germanium (100) surface in the 2×1 reconstruction with one hydrogen atom bonded to each dimer atom, surface Ge atom (bonded to 3 Ge, and to Ga of the adsorbate; 0.1 Å above the adsorbate-free surface's top heavy atom) beside the adsorbed product of the step Ge-H* + GaMe3 → Ge-GaMe2* + CH4, coverage 0.78 per nm² / r2SCAN on r2SCAN+rVV10 geometries (remark: the product may have lower forms) / ground-state partial charge on Ge from Bader analysis: -0.15 e / Bader charge of Ge with the core hole (hole charge included): -0.47 e